RhCu (P6̄m2)
functional: DFT (PBEsol)
remark: doubtful: differences from other cells or methods may come from unequal k-meshes, smearings or other settings
density of states within about 0.2 eV of the Fermi energy: 1.554 states/eV per atom
average v_F: 2.514 10⁵ m/s
max. atomic spin moment m_s: 0.000 Bohr magnetons

ordered Mg₀.₅Zn₀.₅SnO₃ (R3)
functional: DFT (PBEsol)
cell volume per atom: 11.4 Å³ per atom

FeCoB₂ (Pmc2₁), uniaxially strained by +0.8% along [001]
functional: DFT (PBE)
largest Co–ligand distance in the first coordination shell: 2.141 angstrom
average strain perpendicular to the loading direction: -0.251 %

Na2CO3 (C2/m)
functional: DFT (PBE)
average electron effective mass: 0.61 m0

brannerite-type ThTi₂O₆, uniaxially strained by +1% along [001]
functional: DFT (r2SCAN)
direction-averaged hole mass m_h (harmonic mean): 1.334 m0
strain energy: 0.933 meV per atom
uniaxial stress σ (positive in tension): 2.295 GPa

InAlS₃ (P6₃/mmc)
functional: PET-OMat-S (machine-learned potential)
cell volume per atom: 21.1 Å³ per atom

Ba₂TiSnO₆ (P4/mmm)
functional: MACE-MPA-0 (machine-learned potential)
cell volume per atom: 13.8 Å³ per atom

ordered Ge₀.₃₇₅Si₀.₆₂₅ (Cm), +3% strain along [100], no Poisson relaxation
functional: GFN1-xTB (tight binding)
strain energy: 8.611 meV per atom
uniaxial stress σ (positive in tension): 3.895 GPa

ordered W₀.₅Mo₀.₅Te₂, ultrathin sheet, isotropic in-plane strain of +0.8%
functional: DFT (PBE)
wavenumber of the lowest-lying optical phonon at the Brillouin zone centre (negative if imaginary): 70.54 cm⁻¹

Mn₃InN (Pm3̄m)
functional: DFT (PBE)
E_f: -0.13 eV per atom

NiAs₂O₄ (P4₂/mbc)
functional: DFT (LDA)
net spin moment: 0.29 Bohr magnetons per atom

CuAu-ordered In₀.₅Ga₀.₅Sb
functional: DFT (PBEsol)
cell volume per atom: 31.4 Å³ per atom

ZrVSi₄ (P2/c)
functional: SevenNet-0 (machine-learned potential)
wavenumber of the lowest-lying optical phonon at the Brillouin zone centre (negative if imaginary): 74.08 cm⁻¹

ordered Mn₂Ga₀.₅Al₀.₅C (P6̄m2)
functional: SevenNet-0 (machine-learned potential)
remark: without LO-TO splitting
top zone-centre optical mode: 511 cm⁻¹

TiSiC2 (P63mc)
functional: DFT (r2SCAN)
computed minimum direct band gap: 1.292 eV

Mg₃Pd₃As₄ (P4̄3m)
functional: DFT (PBEsol)
incompressibility: 80 GPa